DFT results

ScMgPd (P-62m)
functional: PBE
ΔH_f: -0.61 eV/atom

YCuGeH (P-3m1)
functional: r²SCAN
ΔH_f: -0.62 eV/atom

(SBr2)(POBr3) (P1)
functional: r²SCAN+D4
ΔH_f: -0.50 eV/atom

neptunium palladium bismuth arsenide (Np3Pd2BiAs2) (#166)
functional: PBE
ΔH_f: -0.47 eV/atom

NaV2HSe2 (C2/m)
functional: HSE06
ΔH_f: -1.12 eV/atom

RbCuO (I4/mmm)
functional: r²SCAN+rVV10
ΔH_f: -1.07 eV/atom

silver scandium ruthenium telluride (AgSc3Ru2Te3) (#44)
functional: r²SCAN
ΔH_f: -0.71 eV/atom

U-Hg-Zn compound UHg2Zn2 (#139)
functional: PBE
ΔH_f: 0.19 eV/atom

B6P2O11 (#5)
functional: PBE
ΔH_f: -2.11 eV/atom

ytterbium hydride (YbH3) (#225)
functional: r²SCAN
ΔH_f: -0.50 eV/atom

Rh-Be-Al compound Rh2BeAl (#123)
functional: r²SCAN
ΔH_f: -0.94 eV/atom

rubidium barium oxide (Rb2Ba9O9) (#139)
functional: r²SCAN
ΔH_f: -2.42 eV/atom

EuPS3 (#14)
functional: r²SCAN
ΔH_f: -1.29 eV/atom

Mg7Ni5O9(OH)3F3 (#156)
functional: r²SCAN+U
ΔH_f: -2.27 eV/atom

TiBrClF (#105)
functional: r²SCAN+rVV10
ΔH_f: -2.38 eV/atom

cesium palladium carbide (Cs2PdC2) (#164)
functional: r²SCAN
ΔH_f: -0.05 eV/atom

strontium tin sulfide (SrSnS3) (#62)
functional: PBE
ΔH_f: -1.09 eV/atom

BaBe3O4 (P-62c)
functional: r²SCAN
ΔH_f: -2.94 eV/atom

CsHSO3 (#160)
functional: r²SCAN
ΔH_f: -1.54 eV/atom

rubidium rhenium oxide (RbReO4) (#88)
functional: PBE
ΔH_f: -1.95 eV/atom
experiment: formation enthalpy = -1102.9 kJ/mol (298 K)

barium strontium sulfide (BaSrS2) (#166)
functional: r²SCAN+rVV10
ΔH_f: -2.46 eV/atom

Mn-Ni-Be compound Mn2NiBe3 (#194)
functional: PBE
ΔH_f: -0.26 eV/atom

yttrium palladium arsenide (YPdAs) (#189)
functional: r²SCAN
ΔH_f: -1.29 eV/atom

Mn3Fe8AlS16 (P-4m2)
functional: r²SCAN
ΔH_f: -0.67 eV/atom